DFT (PBE) gives TlGeClF2 in P21/m a Fröhlich coupling α of the electrons of 7.20, a Fröhlich coupling α of the holes of 9.93, an electronic permittivity behind the polarons of 3.19, a static permittivity behind the polarons of 14.3 and a mean energy of the longitudinal polar phonons of 19 meV.
r2SCAN+rVV10 predicts that bismuth iodide (BiI3) in P-31m has a Fröhlich coupling α of the electrons of 1.58, a binding of the electrons' large polaron of 24.9 meV, a Fröhlich coupling α of the holes of 4.31, a binding of the holes' large polaron of 72.1 meV, a mean energy of the longitudinal polar phonons of 16 meV and a static permittivity behind the polarons of 13.4.
r2SCAN+rVV10 predicts that RbCa4P3 in R-3m has a Fröhlich coupling α of the electrons of 2.66, a binding of the electrons' large polaron of 76.0 meV, a Fröhlich coupling α of the holes of 3.46, a binding of the holes' large polaron of 98.4 meV, a mean energy of the longitudinal polar phonons of 28 meV and a static permittivity behind the polarons of 11.5.
DFT (r2SCAN) predicts that Li5Zn2P3 in P3m1 has a Fröhlich coupling α of the electrons of 0.63, a binding of the electrons' large polaron of 27.5 meV, a Fröhlich coupling α of the holes of 0.77, a binding of the holes' large polaron of 34.2 meV, a mean energy of the longitudinal polar phonons of 44 meV and an electronic permittivity behind the polarons of 8.34.
r2SCAN+rVV10 predicts that BiNiNbO5 in Pm has a Fröhlich coupling α of the electrons of 1.55, a binding of the electrons' large polaron of 97.2 meV, a static permittivity behind the polarons of 18.7 and a mean energy of the longitudinal polar phonons of 60 meV.
DFT (r2SCAN) predicts that NaTlF4 in I41/amd has a Fröhlich coupling α of the electrons of 2.97, a binding of the electrons' large polaron of 143.8 meV, a mean energy of the longitudinal polar phonons of 47 meV, an electronic permittivity behind the polarons of 2.73 and a static permittivity behind the polarons of 8.3.
DFT (r2SCAN) predicts that GaRhO3 in R3c has a Fröhlich coupling α of the electrons of 1.06, a binding of the electrons' large polaron of 61.6 meV, a Fröhlich coupling α of the holes of 1.27, a binding of the holes' large polaron of 74.9 meV, a mean energy of the longitudinal polar phonons of 58 meV and an electronic permittivity behind the polarons of 7.60.
DFT (r2SCAN) predicts that SrBi2O6 in P-31m has a Fröhlich coupling α of the electrons of 1.71, a binding of the electrons' large polaron of 88.6 meV, a Fröhlich coupling α of the holes of 5.52, a mean energy of the longitudinal polar phonons of 51 meV, an electronic permittivity behind the polarons of 4.05 and a static permittivity behind the polarons of 10.8.